crystal; space group; case; theory; remark; result
gas-phase dissociative ionization e⁻ + AsH(OMe) → AsH + OCH3⁺ (rearranged) + 2 e⁻; -; -; r²SCAN-D4//ωB97X-D3(BJ); not checked against measurements; thermochemical threshold energy at 0 K 10.09 eV
single gas-phase pair of neutral Ca and Co atoms; -; lowest electronic state found, relative to the separate atoms; scalar-relativistic PBE0; not checked against measurements; "interaction energy (0.2 Å apart) 10126.0 eV; interaction energy (0.25 Å apart) 6265.1 eV; interaction energy (0.3 Å apart) 4021.1 eV; interaction energy (0.35 Å apart) 2693.2 eV; interaction energy (0.4 Å apart) 1884.9 eV; interaction energy (0.45 Å apart) 1372.4 eV"
amorphous In-Ga-Zn oxide (In:Ga:Zn = 3:1:2); -; "O atom (bonded to 2 In and 1 Ga; 3.96 Å from the defect) at an O vacancy holding one H (charge +1; as H on metal; the missing O was bonded to 2 In and 1 Ga; nearest metals Ga at 1.8 Å, In at 2.2 Å, In at 2.4 Å, Ga at 3.4 Å and Zn at 3.5 Å)"; LAK on r²SCAN geometries; "such values missed their lab check; a learned potential made the glass; the sign means little, as η is near 1"; quadrupole coupling C_Q of ¹⁷O -4.95 MHz
VBr2; C2/m; -; rev-vdW-DF2; "open d shells are described poorly without a U; only collinear orders in a small cell were searched"; "net magnetic moment per formula unit 0.00 μB; largest atomic moment 2.60 μB"
gaseous YCl2I⁻; -; doublet, anion of: dichloroiodoyttrium; ωB97X-D3(BJ); -; zero-point energy 0.061 eV
elementary step Mo(OH)Cl3* + * → MoOCl3* + H* on Mo(110); -; -; r²SCAN+rVV10//rev-vdW-DF2; this method puts whole depositions too far uphill; reaction energy (each species adsorbed separately) -0.93 eV
dissociation of adsorbed RuH(PF3)2 into Ru(PF3)2* and H* on Al-terminated RuAl(100); -; -; harmonic transition-state theory on r²SCAN+rVV10//rev-vdW-DF2; the same calculation in rev-vdW-DF2 missed its lab check on barriers; "log10 of the forward rate constant in s⁻¹ (200 °C) 4.6; log10 of the forward rate constant in s⁻¹ (300 °C) 6.2; log10 of the forward rate constant in s⁻¹ (400 °C) 7.3; log10 of the backward rate constant in s⁻¹ (300 °C, per site at unit coverages) 10.7"
Co(0001) surface with a full monolayer of hydrogen adsorbed at fcc sites; -; HfCl4 adsorbed, 0.84 nm² cell; r²SCAN+rVV10; not checked against measurements; molecular adsorption energy (negative if bound) -0.48 eV
the gas-phase reaction Hf(OtBu)4 + H2S → Hf(OtBu)3(SH) + tBuOH; -; -; r²SCAN-D4//PBE0-D3(BJ); not checked against measurements; reaction enthalpy at 298 K 33.7 kJ/mol
initially bare diamond(100), with symmetric dimers (2×1), after adsorbing 23.7 O per nm²; -; reaction H2O(g) → O(surface) + H2(g), 1.01 nm² cell; r²SCAN+rVV10; "this method missed its lab check on metals; a rebuilt layer, which a real surface needn't reach; r2SCAN+rVV10's magnetism here may be an artefact"; mean reaction energy (from zero up to this coverage) -0.08 eV
alpha-quartz SiO2; -; complex formed by a sodium interstitial defect and a boron dopant on a silicon site, charge 0, C1 symmetry, local vibrational mode: the 2nd highest of 3, in a phonon gap; r²SCAN; its lab check passed, but had no case like this; isotope shift of the harmonic wavenumber (¹⁰B in place of ¹¹B at the defect's B) 18.1 cm-1
polar orthorhombic (Pca21) ZrO2 with Ge on 6.25% of the cation sites; -; (001) film at -1% biaxial strain, one quasi-random Zr30Ge2O64 cell, uniform polarization reversal through the tetragonal structure; HSE06 on r²SCAN+rVV10 geometries; -; calculated band gap (at the transition state) 5.61 eV
isolated neutral Tc–Tc atom pair; -; lowest electronic state found, relative to the separate atoms; scalar-relativistic Hartree-Fock; not checked against measurements; "interaction energy (0.3 Å apart) 10935.9 eV; interaction energy (0.35 Å apart) 7487.8 eV; interaction energy (0.4 Å apart) 5252.6 eV; interaction energy (0.45 Å apart) 3691.3 eV; interaction energy (0.5 Å apart) 2675.7 eV; interaction energy (0.6 Å apart) 1519.0 eV"
wurtzite GaN; -; molybdenum dopant on a gallium site, in its lowest form at each charge; DD-r²SCAN; not checked against measurements; "relaxation volume (charge +3, Fermi level at the valence band top) 7.7 Å³; relaxation volume (charge +3, Fermi level at the conduction band bottom) 25.8 Å³; slope of the formation energy with tensile biaxial strain in the (001) plane (charge +3, Fermi level at the valence band top) -266 meV/%; slope of the formation energy with tensile strain under uniaxial stress along [100] (charge +3, Fermi level at the valence band top) -89 meV/%"
H + Zn(C2H5)2 → H2 + Zn(CH3CH)(C2H5) (abstraction, gas phase); -; -; ωB97M-V//ωB97X-D3(BJ); -; "reaction enthalpy at 298 K -34.9 kJ/mol; Gibbs energy of reaction at 100 °C and 1 bar -47.2 kJ/mol; Gibbs energy of reaction at 200 °C and 1 bar -50.6 kJ/mol; Gibbs energy of reaction at 300 °C and 1 bar -54.0 kJ/mol; Gibbs energy of reaction at 400 °C and 1 bar -57.4 kJ/mol"
the reaction SiH2Cl2* → SiHCl2* + H* on Si-terminated CoSi2(111) precovered with 5.4 SiCl per nm²; -; 1.12 nm² cell; rev-vdW-DF2; "this method missed its lab check on clean surfaces' barriers; the clean surface's value is doubtful"; energy of the transition state less that on the clean surface, both relative to the gas 0.25 eV